DFT results

Q: What does PBEsol+D3 give for Cd₃Cl₄HgS₈Sb₄ in Pm (remark: doubtful: it includes the strain energy of another functional's geometry)?
A: The E_mix (ref. CdSbS₂Cl and HgSbS₂Cl, both Pnma) is -0.137 meV/atom.